Task: estimate the r2SCAN+U result for AgNiF4 (space group #14).
Answer: log moment slope with log volume 0.14 and hydrostatic bulk modulus 92.2 GPa

Q: What does r²SCAN give for La2Pd4CuAs3 (space group #115)?
A: The reflectance (450 nm) is 44 %, the reflectance (550 nm) is 45 %, the reflectance (633 nm) is 44 % and the reflectance (650 nm) is 45 %.

Task: estimate the r²SCAN result for BaMgAgAs2 (space group #119).
Answer: unscreened plasma energy of free electrons 3.13 eV, least unscreened plasma energy over polarisations 2.80 eV, lowest plasmon 11.80 eV, sunlight absorbed by an opaque piece 63 %, daylight through a 10 nm film 53 % and width of hyperbolic range 0.00 eV

Task: estimate the r²SCAN result for LaPu4S5 (space group #12).
Answer: formation energy -2.23 eV per atom

Task: estimate the r2SCAN+rVV10 result for Pd5AlI2 (space group #139).
Answer: shear modulus 26.3 GPa, Young's modulus 64.9 GPa, Poisson ratio 0.23, density 8.33 g/cm³, hydrostatic bulk modulus 38.3 GPa and universal anisotropy index 0.72
As measured, it has a density of 8.405 g/cm³ (single crystal, X-ray density, X-ray diffraction).

Task: estimate the r2SCAN+rVV10 shifted to the HSE06 gap result for C8H12FeK2N12 (space group #148).
Answer: refractive index at 589 nm (across c) 1.71 and refractive index at 589 nm (along c) 1.63

Task: estimate the r²SCAN result for Fe3Co3Ge2 (space group #47).
Answer: field gradient Vzz (Ge) 4.32 ×10²¹ V/m², field gradient's asymmetry (Ge) 0.46, quadrupole coupling size (Ge) 20.5 MHz and highest NQR line (Ge) 3.36 MHz

Task: estimate the r²SCAN result for Y3IrGe3 (space group C2/m).
Answer: interband ε2 (3 eV) 14 and interband ε2 (5 eV) 9.0

Task: estimate the r2SCAN with spin–orbit coupling result for La4Ge3S12 (space group R3c).
Answer: valence spin splitting 0.00 meV and conduction spin splitting 2 meV

Q: What does r²SCAN give for MnFeGa2 (space group #123)?
A: The formation energy is -0.18 eV per atom.

Q: What does r²SCAN give for Co6GaAl5 (space group Cmmm)?
A: The log moment slope with log volume is 4.66 and the hydrostatic bulk modulus is 175 GPa.

Q: What does r2SCAN+rVV10 give for KAgSe2 (space group #15)?
A: The electron density of states mass is 0.65 m_e, the effective density of conduction states at 300 K is 1.3e+19 per cm³, the distance to the next conduction band is 0.72 eV, the hole mass is 0.61 m_e, the hole density of states mass is 1.4 m_e and the effective density of valence states at 300 K is 4.2e+19 per cm³.

Q: What does r²SCAN give for SrSeO3 (space group #1)?
A: The electrons per atom (filled shells, Se 4p) is 2.1, the band centre from the valence band top (filled shells, Se 4p) is -4.50 eV, the electrons per atom (filled shells, O 2p) is 5.0 and the band centre from the valence band top (filled shells, O 2p) is -2.22 eV.

Q: What does r2SCAN+rVV10 give for K3IBr2 (space group #164)?
A: The electron density of states mass is 0.38 m_e, the effective density of conduction states at 300 K is 5.8e+18 per cm³, the distance to the next conduction band is 1.30 eV, the hole mass is 2.8 m_e, the hole density of states mass is 5.4 m_e and the effective density of valence states at 300 K is 3.1e+20 per cm³.

Q: What does r2SCAN+rVV10 shifted to the HSE06 gap give for Ca3InSb3 (space group #62)?
A: The refractive index at 589 nm (along a) is 4.31, the refractive index at 589 nm (along b) is 4.57 and the refractive index at 589 nm (along c) is 4.23.

Task: estimate the r²SCAN result for β-PaH3.
Answer: net spin moment (with spin-orbit coupling) 1.44 μB per formula unit